[r²SCAN ΔSCF] 2H-MoS2 (space group P63/mmc), Se on S's site next to a vacancy of S, 2H polytype, at the measured lattice, charge 0, atom: Mo with 4 S at 2.36 to 2.39 Å and 1 Se at 2.51 Å, 2.4 Å from the defect (remark: such values missed their lab check, which had only other elements): Mo 3d core-level shift (CLS) referenced to the ideal bulk crystal = -0.21 eV, initial-state contribution to the Mo 3d core-level shift relative to the perfect crystal = -0.10 eV, final-state term of the Mo 3d CLS (referenced to the defect-free bulk) = -0.11 eV
[HSE06 ΔSCF on HSE06+D3(BJ) geometries] 1L MoS2 covered by amorphous SiO2, Mo atom (bonded to 1 F at 2.20 Å and 5 S at 2.37 to 2.39 Å; bonded to the added F; 3.1 Å into the monolayer MoS2 from the other interface) at an S vacancy with added 2 F (charge 0; 0.8 Å into the monolayer MoS2 from the interface) in a stack (remark: atoms' shifts narrowly missed their lab check; one small model of the interface): Mo 3d core-level shift from the average line within undefected single-layer MoS2 = 0.43 eV